Simulation summary

Crystal, Space group, System, measured, Functional, Remark, Result
monoclinic InAu3Ag2, "C2, monoclinic", -, -, OFR2, -, density of states N(E) averaged over approximately EF ± 0.4 eV 0.311 states/eV per atom
orthorhombic Zn3MgCsP3, "Pmm2, orthorhombic", -, -, DFT (PBEsol), -, atomic volume 21.5 Å^3/atom
Mg6Ir2Ag, P-3m1, -, -, HISS, -, calculated electronic band gap 0.00 eV
triclinic Ag2HPS4, "P1, triclinic", -, -, OFR2, -, atomic volume 19.1 Å^3/atom
tetragonal WTl2Br6, "I4/m, tetragonal", -, -, PET-OMAD-S (machine-learned potential), without LO-TO splitting, highest phonon wavenumber at q = 0 (without LO–TO splitting) 215 cm-1
Au4In3Sn3Sb2, Cm, -, -, DFT (PBEsol), -, density of states N(E) averaged over approximately EF ± 0.4 eV 0.411 states/eV per atom
orthorhombic InSc2Mg(110) surface, "Pmmm, orthorhombic", slab thickness = 5.2 Å, -, r²SCAN+SOC, -, calculated electronic band gap 0.00 eV
tetragonal CrV8(101) surface, "I4/mmm, tetragonal", slab thickness = 5.6 Å, -, hybrid DFT (HSE06), -, density of states N(E) averaged over approximately EF ± 0.2 eV 0.760 states/eV per atom
tetragonal ordered Zr2Ge0.5Si0.5, "P4/mcc, tetragonal", "neutral Ge_Si center, supercell size: 24 atoms, reference: pure elements", -, DFT (r2SCAN), -, energy of formation 0.08 eV
tetragonal CuNi3(110) surface, "P4/mmm, tetragonal", slab thickness = 3.5 Å, -, MEAM (force field), -, surface energy 1.75 J/m2
rhombohedral GaY8Sb3Te4, "R-3m, rhombohedral", -, -, DFT (r2SCAN), -, density of states N(E) averaged over approximately EF ± 0.4 eV 0.280 states/eV per atom
KHBr2, P63/mmc, -, -, MACE-MPA-0+D3(BJ) (machine-learned potential), -, formation energy -1.23 eV/atom
Y2PdAuAl4, Amm2, "(010) surface, 6.5 Å film", -, WC, -, vacuum work function 3.72 eV
SrAgIn2, R-3m, -, -, PET-MAD-S 1.6 (machine-learned potential), -, c44 22.41 GPa; Poisson's ratio νH in the Hill approximation 0.261; longitudinal acoustic velocity (polycrystalline average) 3.308 km s⁻¹; vt (polycrystal) 1.880 km s⁻¹; Debye temperature from elastic constants 204.5 K
tetragonal CdLi2SiS4, "I-4, tetragonal", -, -, r²SCAN+D4, -, atomic volume 20.5 Å^3/atom
orthorhombic Ba3Ge4(100) surface, "Immm, orthorhombic", slab thickness = 10.6 Å, -, hybrid DFT (HSE06), doubtful: it includes the strain energy of another functional's geometry, surface energy 0.38 J/m2
monoclinic CuI2O6, "P21/m, monoclinic", "neutral V_O center (site 3 of 4), calculated in a cell of 36 atoms", -, HSE06+D3(BJ), -, calculated HOMO-LUMO gap 1.836 eV; total magnetic moment per cell 4 μ_B; max. atomic spin moment ms 0.786 μ_B
TlNbOBr4, C2, -, -, HSEsol, -, calculated electronic band gap 1.73 eV
monoclinic Pd5Ni3Se8, "C2/m, monoclinic", -, -, DFT (PBEsol), -, formation energy -0.28 eV/atom
α-cristobalite SiO2, P41212, "Pt substituting for Si, 1 in 8", undoped SiO2 (phase not stated): band gap = 8.8 eV, DFT (PBEsol), -, calculated maximum gap around the Fermi energy 2.947 eV; calculated HOMO-LUMO gap 0.106 eV
cubic MnRb2I6(111) surface, "Fm-3m, cubic", slab thickness = 12.8 Å, -, PBEsol+SOC, doubtful, vacuum work function 5.28 eV
rhombohedral SnCu5, "R32, rhombohedral", -, "SnCu5 (phase not stated): band gap = 0 eV (metallic, no gap)", hybrid DFT (HSE06), -, calculated electronic band gap 0.00 eV
orthorhombic Pt3Ba2, "Cmce, orthorhombic", -, -, DFT (PBEsol), -, bulk modulus 81 GPa
orthorhombic ordered Ga0.2Al0.8P0.8As0.2, "Imm2, orthorhombic", -, -, hybrid DFT (HSE06), -, a-axis lattice constant 3.896 Å; lattice constant b 19.48 Å; unit cell dimension c 5.508 Å; mass per unit volume 2.991 g cm⁻³; ⟨dNN⟩ 2.376 Å; shortest interatomic distance 2.367 Å